{"compound": "IrGe", "space_group": "#194", "method": "PET-MAD-S 1.6 (machine-learned potential)", "Hill shear modulus [GPa]": 86.71, "isotropic Young's modulus in the Voigt–Reuss–Hill (VRH) scheme [GPa]": 226.3, "stiffness matrix element C11 [GPa]": 267.8, "stiffness matrix element C12 [GPa]": 189.9, "stiffness matrix element C13 [GPa]": 83.70, "stiffness matrix element C33 [GPa]": 505.8}